Simulation summary

PrNi2As2 (I4/mmm) by r2SCAN, quasi-harmonic to first order -> mean linear thermal expansion at 300 K by r2SCAN 14.1 10⁻⁶/K, mean linear thermal expansion from 300 to 1000 K by r2SCAN 14.7 10⁻⁶/K, mean Grüneisen parameter at 300 K by r2SCAN 2.15, thermal pressure coefficient at 300 K by r2SCAN 5.09 MPa/K